First-principles data

Q: What does r2SCAN ΔSCF on r2SCAN+rVV10 geometries give for a Cl atom (in ClIn; bonded to In, and to Ru of the surface) of reacted InCl3 (split into ClIn (on Ru) and 2 × Cl (on Al and Ru)) on pristine RuAl (110) facet (coverage 1.00 × 10¹⁴ cm⁻²) (remark: not checked against measurements; other products may be lower)?
A: The Cl 2p3/2 binding energy plus the adsorbate-free surface's work function minus the 2p3/2 binding energy of Cl bonded to In in gaseous InCl3 is -3.06 eV, the ΔBE_initial(Cl 2p3/2) vs. Cl bonded to In in InCl3(g), with Φ of the adsorbate-free surface added is -0.23 eV and the final-state relaxation contribution to the Cl 2p3/2 chemical shift from chlorine bonded to indium in the free InCl3 molecule, vacuum-referenced by adding the adsorbate-free surface's work function is -2.83 eV.